When the (Ga_Hf–Ti_Hf) defect complex in hafnium zirconate (HfZrO4) [#7] (ordered alloy, lowest-energy configuration for each charge state) is calculated with HSE06 hybrid DFT (remark: the pair may not be bound; the supercell may bias an open shell's anisotropy; not checked against measurements), the lowest principal value of the defect elastic dipole, q = -2, Fermi energy at the valence-band maximum (expansion positive) is -3.1 eV, the elastic dipole P_mid (intermediate eigenvalue, positive for outward expansion of the crystal), charge -2, E_F = VBM is 0.9 eV and the most positive principal value of the elastic dipole tensor for charge state -2, Fermi level pinned at the VBM (positive for an expansive defect) is 4.5 eV.
When the (N_O–Ta_Zr) defect complex in monoclinic zirconium(IV) oxide (lowest-energy configuration for each charge state) is calculated with DD-r²SCAN (remark: the supercell may bias an open shell's anisotropy; not checked against measurements), the lowest principal value of the defect elastic dipole, q = -1, Fermi energy at the valence-band maximum (expansion positive) is -4.3 eV, the elastic dipole P_mid (intermediate eigenvalue, positive for outward expansion of the crystal), charge -1, E_F = VBM is -0.8 eV and the most positive principal value of the elastic dipole tensor for charge state -1, Fermi level pinned at the VBM (positive for an expansive defect) is 4.4 eV.
When the (Fe_Ga–Mg_Ga) defect complex in gallium mononitride (GaN) (lowest-energy configuration for each charge state) is calculated with DD-r²SCAN (remark: not checked against measurements), the lowest principal value of the defect elastic dipole, q = -1, Fermi energy at the valence-band maximum (expansion positive) is 5.2 eV, the elastic dipole P_mid (intermediate eigenvalue, positive for outward expansion of the crystal), charge -1, E_F = VBM is 5.2 eV and the most positive principal value of the elastic dipole tensor for charge state -1, Fermi level pinned at the VBM (positive for an expansive defect) is 5.8 eV.
We ran HSE06 hybrid DFT on the (Al_Hf–W_Hf) defect complex in monoclinic hafnium(IV) oxide (lowest-energy configuration for each charge state) (remark: the supercell may bias an open shell's anisotropy; not checked against measurements) and found that its lowest principal value of the defect elastic dipole, q = -1, Fermi energy at the valence-band maximum (expansion positive) is -19.9 eV, its elastic dipole P_mid (intermediate eigenvalue, positive for outward expansion of the crystal), charge -1, E_F = VBM is -8.7 eV and its most positive principal value of the elastic dipole tensor for charge state -1, Fermi level pinned at the VBM (positive for an expansive defect) is -6.2 eV.
When the (Pt_Si–Sn_Si) defect complex in elemental silicon (Si) (lowest-energy configuration for each charge state) is calculated with r2SCAN meta-GGA, the lowest principal value of the defect elastic dipole, q = +1, Fermi energy at the valence-band maximum (expansion positive) is 2.9 eV, the elastic dipole P_mid (intermediate eigenvalue, positive for outward expansion of the crystal), charge +1, E_F = VBM is 4.2 eV and the most positive principal value of the elastic dipole tensor for charge state +1, Fermi level pinned at the VBM (positive for an expansive defect) is 12.2 eV.
When the (Cl_O–Si_Al) defect complex in alpha-aluminum(III) oxide (lowest-energy configuration for each charge state) is calculated with DD-r²SCAN (remark: the supercell may bias an open shell's anisotropy; not checked against measurements), the lowest principal value of the defect elastic dipole, q = -1, Fermi energy at the valence-band maximum (expansion positive) is 23.9 eV, the elastic dipole P_mid (intermediate eigenvalue, positive for outward expansion of the crystal), charge -1, E_F = VBM is 39.9 eV and the most positive principal value of the elastic dipole tensor for charge state -1, Fermi level pinned at the VBM (positive for an expansive defect) is 52.1 eV.
When Sc on Sn's site in rutile SnO2 [P42/mnm] (in its lowest form at each charge) is calculated with HSE06 hybrid DFT (remark: the supercell may bias an open shell's anisotropy; not checked against measurements), the lowest principal value of the force dipole tensor at defect charge q = 0 (positive when it dilates the crystal) is 1.4 eV, the middle principal value of the elastic dipole tensor P_ij at q = 0 (positive = expands the crystal) is 4.0 eV and the largest principal value of the elastic dipole tensor in charge state 0 (positive for lattice expansion) is 7.0 eV.
We ran DD-r²SCAN on the (Ca_Y–Ca_Y) defect complex in cubic yttrium sesquioxide [#206] (lowest-energy configuration for each charge state) (remark: not checked against measurements) and found that its lowest principal value of the force dipole tensor at defect charge q = 0 (positive when it dilates the crystal) is 0.2 eV, its middle principal value of the elastic dipole tensor P_ij at q = 0 (positive = expands the crystal) is 9.1 eV and its largest principal value of the elastic dipole tensor in charge state 0 (positive for lattice expansion) is 11.4 eV.
When the (C_N–C_N) defect complex in aluminium nitride (AlN) (lowest-energy configuration for each charge state) is calculated with HSE06 hybrid DFT (remark: not checked against measurements), the lowest principal value of the defect elastic dipole, q = -1, Fermi energy at the valence-band maximum (expansion positive) is -0.3 eV, the elastic dipole P_mid (intermediate eigenvalue, positive for outward expansion of the crystal), charge -1, E_F = VBM is 16.6 eV and the most positive principal value of the elastic dipole tensor for charge state -1, Fermi level pinned at the VBM (positive for an expansive defect) is 16.6 eV.
When N_i in fluorite calcium difluoride (lowest-energy state along the hop path) is calculated with HSE06 hybrid DFT (remark: a rival form or path lies close; the supercell may bias an open shell's anisotropy; not checked against measurements), the lowest principal value of the defect elastic dipole, q = -1, Fermi energy at the valence-band maximum (expansion positive) is 4.3 eV, the elastic dipole P_mid (intermediate eigenvalue, positive for outward expansion of the crystal), charge -1, E_F = VBM is 8.5 eV and the most positive principal value of the elastic dipole tensor for charge state -1, Fermi level pinned at the VBM (positive for an expansive defect) is 9.4 eV.
We ran HSE06 hybrid DFT on the (F_O–V_O) defect complex in tetragonal zirconium(IV) silicate (ZrSiO4) [#141] (lowest-energy configuration for each charge state) (remark: not checked against measurements) and found that its lowest principal value of the defect elastic dipole, q = +3, Fermi energy at the valence-band maximum (expansion positive) is 2.2 eV, its elastic dipole P_mid (intermediate eigenvalue, positive for outward expansion of the crystal), charge +3, E_F = VBM is 4.7 eV and its most positive principal value of the elastic dipole tensor for charge state +3, Fermi level pinned at the VBM (positive for an expansive defect) is 15.5 eV.
We ran HSE06 hybrid DFT on Nb_Si in 4H-carborundum (lowest-energy configuration for each charge state) (remark: not checked against measurements) and found that its lowest principal value of the force dipole tensor at defect charge q = 0 (positive when it dilates the crystal) is 6.8 eV, its middle principal value of the elastic dipole tensor P_ij at q = 0 (positive = expands the crystal) is 13.0 eV and its largest principal value of the elastic dipole tensor in charge state 0 (positive for lattice expansion) is 16.8 eV.
When V_Zn in zinc monoselenide (ZnSe) (lowest-energy configuration for each charge state) is calculated with r2SCAN meta-GGA (remark: not checked against measurements), the lowest principal value of the force dipole tensor at defect charge q = 0 (positive when it dilates the crystal) is -4.6 eV, the middle principal value of the elastic dipole tensor P_ij at q = 0 (positive = expands the crystal) is 1.0 eV and the largest principal value of the elastic dipole tensor in charge state 0 (positive for lattice expansion) is 3.0 eV.
When S on As's site next to a vacancy of Ga in zinc-blende GaAs [F-43m] (in its lowest form at each charge) is calculated with HSE06 hybrid DFT (remark: the spin is unsure), the lowest principal value of the force dipole tensor at defect charge q = 0 (positive when it dilates the crystal) is -9.5 eV, the middle principal value of the elastic dipole tensor P_ij at q = 0 (positive = expands the crystal) is -9.5 eV and the largest principal value of the elastic dipole tensor in charge state 0 (positive for lattice expansion) is 0.1 eV.
When the (C_N–Ge_Si) defect complex in beta-trisilicon tetranitride [#176] (lowest-energy configuration for each charge state) is calculated with DD-r²SCAN (remark: not checked against measurements), the lowest principal value of the defect elastic dipole, q = -1, Fermi energy at the valence-band maximum (expansion positive) is 6.6 eV, the elastic dipole P_mid (intermediate eigenvalue, positive for outward expansion of the crystal), charge -1, E_F = VBM is 15.2 eV and the most positive principal value of the elastic dipole tensor for charge state -1, Fermi level pinned at the VBM (positive for an expansive defect) is 16.3 eV.
When interstitial Au in zinc-blende InP [F-43m] (in the lowest form on its migration path) is calculated with DFT (PBEsol) (remark: a rival form or path lies close; the same calculation in r2SCAN missed its lab check), the lowest principal value of the defect elastic dipole, q = +1, Fermi energy at the valence-band maximum (expansion positive) is 7.6 eV, the elastic dipole P_mid (intermediate eigenvalue, positive for outward expansion of the crystal), charge +1, E_F = VBM is 7.9 eV and the most positive principal value of the elastic dipole tensor for charge state +1, Fermi level pinned at the VBM (positive for an expansive defect) is 7.9 eV.
When P on Te's site next to a vacancy of Zn in ZnTe [F-43m] (in its lowest form at each charge) is calculated with r2SCAN meta-GGA (remark: not checked against measurements), the lowest principal value of the defect elastic dipole, q = -1, Fermi energy at the valence-band maximum (expansion positive) is -8.4 eV, the elastic dipole P_mid (intermediate eigenvalue, positive for outward expansion of the crystal), charge -1, E_F = VBM is -3.8 eV and the most positive principal value of the elastic dipole tensor for charge state -1, Fermi level pinned at the VBM (positive for an expansive defect) is -0.2 eV.
We ran HSE06 hybrid DFT on the (Ga_Ge–Ga_Ge) defect complex in rutile germanium(IV) oxide (lowest-energy configuration for each charge state) (remark: the supercell may bias an open shell's anisotropy; not checked against measurements) and found that its lowest principal value of the defect elastic dipole, q = -1, Fermi energy at the valence-band maximum (expansion positive) is 5.4 eV, its elastic dipole P_mid (intermediate eigenvalue, positive for outward expansion of the crystal), charge -1, E_F = VBM is 13.3 eV and its most positive principal value of the elastic dipole tensor for charge state -1, Fermi level pinned at the VBM (positive for an expansive defect) is 14.5 eV.
We ran r2SCAN meta-GGA on B on C's site next to S on C's site in C [Fd-3m] (in its lowest form at each charge) and found that its lowest principal value of the defect elastic dipole, q = -1, Fermi energy at the valence-band maximum (expansion positive) is 4.5 eV, its elastic dipole P_mid (intermediate eigenvalue, positive for outward expansion of the crystal), charge -1, E_F = VBM is 17.6 eV and its most positive principal value of the elastic dipole tensor for charge state -1, Fermi level pinned at the VBM (positive for an expansive defect) is 66.1 eV.
We ran r2SCAN meta-GGA on the (C_O–Mg_Si) defect complex in quartz (silicon(IV) oxide) [#154] (lowest-energy configuration for each charge state) (remark: depends on the cell's size; the supercell may bias an open shell's anisotropy; not checked against measurements) and found that its lowest principal value of the defect elastic dipole, q = +1, Fermi energy at the valence-band maximum (expansion positive) is -20.7 eV, its elastic dipole P_mid (intermediate eigenvalue, positive for outward expansion of the crystal), charge +1, E_F = VBM is -11.1 eV and its most positive principal value of the elastic dipole tensor for charge state +1, Fermi level pinned at the VBM (positive for an expansive defect) is 13.1 eV.
We ran r2SCAN meta-GGA on the (Ca_Ga–F_O) defect complex in β-gallium sesquioxide [#12] (lowest-energy configuration for each charge state) (remark: not checked against measurements) and found that its lowest principal value of the force dipole tensor at defect charge q = 0 (positive when it dilates the crystal) is 12.0 eV, its middle principal value of the elastic dipole tensor P_ij at q = 0 (positive = expands the crystal) is 13.7 eV and its largest principal value of the elastic dipole tensor in charge state 0 (positive for lattice expansion) is 17.0 eV.
When Ca_i in wurtzite beryllium monoxide (lowest-energy state along the hop path) is calculated with DFT (PBEsol) (remark: depends on the cell's size; not checked against measurements), the lowest principal value of the defect elastic dipole, q = +2, Fermi energy at the valence-band maximum (expansion positive) is 26.5 eV, the elastic dipole P_mid (intermediate eigenvalue, positive for outward expansion of the crystal), charge +2, E_F = VBM is 28.5 eV and the most positive principal value of the elastic dipole tensor for charge state +2, Fermi level pinned at the VBM (positive for an expansive defect) is 39.7 eV.
We ran DD-r²SCAN on Ag on Ga's site in CuAu-I ordered InGaAs2 [P-4m2] (an ordered alloy, in its lowest form at each charge) (remark: not checked against measurements) and found that its lowest principal value of the defect elastic dipole, q = -1, Fermi energy at the valence-band maximum (expansion positive) is 0.4 eV, its elastic dipole P_mid (intermediate eigenvalue, positive for outward expansion of the crystal), charge -1, E_F = VBM is 3.1 eV and its most positive principal value of the elastic dipole tensor for charge state -1, Fermi level pinned at the VBM (positive for an expansive defect) is 3.1 eV.
We ran DFT (PBEsol) on Be on Zn's site next to a vacancy of Zn in zinc-blende ZnS [F-43m] (in the lowest form on its migration path) (remark: not checked against measurements) and found that its lowest principal value of the defect elastic dipole, q = -2, Fermi energy at the valence-band maximum (expansion positive) is -11.2 eV, its elastic dipole P_mid (intermediate eigenvalue, positive for outward expansion of the crystal), charge -2, E_F = VBM is -10.8 eV and its most positive principal value of the elastic dipole tensor for charge state -2, Fermi level pinned at the VBM (positive for an expansive defect) is -9.9 eV.
When the (Ni_Ta–V_Ta) defect complex in θ-tantalum(III) nitride (lowest-energy state along the hop path) is calculated with RPBE (remark: a rival form or path lies close; not checked against measurements), the lowest eigenvalue of the elastic dipole tensor (positive for lattice expansion) is -16.4 eV, the second-largest principal component of the elastic dipole tensor (positive if the defect expands the lattice) is -3.8 eV and the largest principal value of the elastic dipole tensor (positive for lattice expansion) is -3.8 eV.
We ran HSE06 hybrid DFT on Br_i in zinc-blende boron nitride (lowest-energy state along the hop path) (remark: a rival form or path lies close; not checked against measurements) and found that its lowest principal value of the defect elastic dipole, q = -1, Fermi energy at the valence-band maximum (expansion positive) is 50.9 eV, its elastic dipole P_mid (intermediate eigenvalue, positive for outward expansion of the crystal), charge -1, E_F = VBM is 58.9 eV and its most positive principal value of the elastic dipole tensor for charge state -1, Fermi level pinned at the VBM (positive for an expansive defect) is 101.6 eV.
When the (C_N–N_O) defect complex in sinoite (disilicon dinitride oxide) (lowest-energy configuration for each charge state) is calculated with HSE06 hybrid DFT (remark: not checked against measurements), the lowest principal value of the force dipole tensor at defect charge q = 0 (positive when it dilates the crystal) is -16.3 eV, the middle principal value of the elastic dipole tensor P_ij at q = 0 (positive = expands the crystal) is 2.0 eV and the largest principal value of the elastic dipole tensor in charge state 0 (positive for lattice expansion) is 10.9 eV.
We ran HSEsol on the (Sc_Mg–V_Mg) defect complex in magnesium monoxide (MgO) (lowest-energy configuration for each charge state) (remark: the supercell may bias an open shell's anisotropy; not checked against measurements) and found that its lowest principal value of the defect elastic dipole, q = +1, Fermi energy at the valence-band maximum (expansion positive) is 4.5 eV, its elastic dipole P_mid (intermediate eigenvalue, positive for outward expansion of the crystal), charge +1, E_F = VBM is 5.3 eV and its most positive principal value of the elastic dipole tensor for charge state +1, Fermi level pinned at the VBM (positive for an expansive defect) is 5.9 eV.
When Pd_Ge in germanium (Ge) (lowest-energy configuration for each charge state) is calculated with r2SCAN meta-GGA, the lowest principal value of the defect elastic dipole, q = +1, Fermi energy at the valence-band maximum (expansion positive) is -2.0 eV, the elastic dipole P_mid (intermediate eigenvalue, positive for outward expansion of the crystal), charge +1, E_F = VBM is -2.0 eV and the most positive principal value of the elastic dipole tensor for charge state +1, Fermi level pinned at the VBM (positive for an expansive defect) is 3.9 eV.
When interstitial S in zinc-blende GaP [F-43m] (in the lowest form on its migration path) is calculated with DFT (PBEsol) (remark: not checked against measurements), the lowest principal value of the force dipole tensor at defect charge q = 0 (positive when it dilates the crystal) is 4.4 eV, the middle principal value of the elastic dipole tensor P_ij at q = 0 (positive = expands the crystal) is 6.1 eV and the largest principal value of the elastic dipole tensor in charge state 0 (positive for lattice expansion) is 21.7 eV.
When Ag on Zn's site next to Si on Zn's site in wurtzite ZnO [P63mc] (in its lowest form at each charge) is calculated with DD-r²SCAN (remark: not checked against measurements), the lowest principal value of the defect elastic dipole, q = +2, Fermi energy at the valence-band maximum (expansion positive) is 1.5 eV, the elastic dipole P_mid (intermediate eigenvalue, positive for outward expansion of the crystal), charge +2, E_F = VBM is 7.3 eV and the most positive principal value of the elastic dipole tensor for charge state +2, Fermi level pinned at the VBM (positive for an expansive defect) is 10.9 eV.